formula, system, theory, remark, Be effective coordination number, mean bond length around Be [Å], Hf effective coordination number, mean bond length around Hf [Å], Zr effective coordination number, mean bond length around Zr [Å]
"Hf0.5Zr0.5O2:Be (Pca2₁, 3.12% cation-site substitution, 1.56% of O sites vacant for charge balance)", "fully relaxed, single Zr16Hf15BeO63 SQS", r²SCAN+rVV10, -, 3.0, 1.565, 6.7, 2.127, 6.6, 2.142
Be-doped tetragonal (P42/nmc) Hf0.5Zr0.5O2 with Be on 3.12% of cation sites and compensating vacancies on 1.56% of O sites, "polar-phase (001) in-plane lattice, ε_∥ = 0%, this phase in its lowest-energy epitaxial orientation, single quasirandom Zr16Hf15BeO63 supercell", r²SCAN+rVV10, "the tetragonal cell is distorted, and is tetragonal only on average", 3.9, 1.663, 6.4, 2.122, 6.4, 2.141